When KNbSe2 [P63/mmc] is calculated with Boltzmann equation in r2SCAN+rVV10, the share of the lattice thermal conductivity that is tunnelling between modes at 300 K by the Boltzmann equation in r2SCAN is 1.69 %, the ratio of the best direction's lattice thermal conductivity to the worst's at 300 K by the Boltzmann equation in r2SCAN is 1.77, the lattice thermal conductivity in its worst direction at 300 K by the Boltzmann equation in r2SCAN is 5.40 W/(m K), the mean width of the phonons, as a share of their frequency, at 300 K by the Boltzmann equation in r2SCAN is 0.76 % and the mean lattice thermal conductivity at 300 K by the Boltzmann equation in r2SCAN is 8.16 W/(m K).